## monoclinic VH₄O₂ICl (Cm)
DFT (PBEsol) results
remark: not the ground state
mean interatomic distance between chlorine and its 2 nearest neighbouring atoms: 2.460 Å
mean interatomic distance between iodine and its 2 nearest neighbouring atoms: 2.378 Å